{"formula": "4H-carborundum", "case": "Ag-on-Si substitution, 4H polytype, charge -2, spin 1/2, on the hexagonal site of Si, about C1 symmetry, nucleus: C with 4 Si at 1.87 to 1.90 Å, 2.91 Å from the atom with the most spin", "xc": "PBEsol on HSE06 geometries", "isotropic ¹³C hyperfine coupling constant [MHz]": 11.0, "b(¹³C) (where A∥ = a + 2b) [MHz]": 5.87, "spin density integrated over the atom's Voronoi cell [electrons]": 0.051}
{"formula": "diamond (carbon)", "case": "Mg at a substitutional site complexed with N at a substitutional site, charge +1, spin 1, about C3v symmetry, nucleus: C with 4 C at 1.52 to 1.55 Å, 2.32 Å from the atom with the most spin, mean of 6 alike", "xc": "DD-PBE0 on HSE06 geometries", "isotropic ¹³C hyperfine coupling constant [MHz]": 11.5, "b(¹³C) (where A∥ = a + 2b) [MHz]": 2.54, "spin density integrated over the atom's Voronoi cell [electrons]": 0.036}